Computed values

formula	case	theory	remark	result
In-Ga-Zn oxide (amorphous, 3:1:1 metal atomic ratio)	O atom (bonded to 4 In; 2.75 Å from the defect) at an O vacancy holding one H (charge +1; as H on metal; the missing O was bonded to 1 In and 3 Zn; nearest metals Zn at 2.0 Å, Zn at 2.1 Å, Zn at 2.4 Å, In at 2.5 Å and In at 3.0 Å)	LAK on r2SCAN geometries	such values missed their lab check; a learned potential made the glass; the sign means little, as η is near 1	¹⁷O quadrupole coupling constant (C_Q) 1.30 MHz
In-Ga-Zn oxide (amorphous, 1:1:2 metal atomic ratio)	O atom (bonded to 1 In, 1 Ga and 2 Zn; to 2 In and 2 Zn without the defect; 3.72 Å from the defect) at an O vacancy (charge +2; the missing O was bonded to 2 In and 2 Zn; nearest metals In at 2.0 Å, Zn at 2.4 Å, In at 2.5 Å, Zn at 3.2 Å and Zn at 3.3 Å)	LAK on r2SCAN geometries	such values missed their lab check; a learned potential made the glass; includes a lasting rearrangement of the glass	¹⁷O quadrupole coupling constant (C_Q) 2.55 MHz
amorphous InGaZnO4	O atom (bonded to 1 Ga and 2 Zn; 3.42 Å from the defect) at interstitial H (charge -1; as a hydroxyl; nearest metals Ga at 2.2 Å, Zn at 2.4 Å, Ga at 2.4 Å, In at 2.9 Å and Ga at 3.0 Å)	r²SCAN	such values missed their lab check; a learned potential made the glass; metals trap two of the electrons, and in HSE06 such forms are almost never as stable as charge +1; includes a lasting rearrangement of the glass	¹⁷O quadrupole coupling constant (C_Q) 5.32 MHz; EFG asymmetry parameter η 0.68
In-Ga-Zn oxide (amorphous, 3:1:2 metal atomic ratio)	O atom (bonded to 2 In and 1 Ga; 2.89 Å from the defect) at interstitial H (charge +1; as a hydroxyl; nearest metals Zn at 2.4 Å, In at 2.5 Å, In at 2.7 Å, Ga at 3.0 Å and In at 3.0 Å)	HSE06 on r2SCAN geometries	such values missed their lab check; a learned potential made the glass; the sign means little, as η is near 1	¹⁷O quadrupole coupling constant (C_Q) 5.52 MHz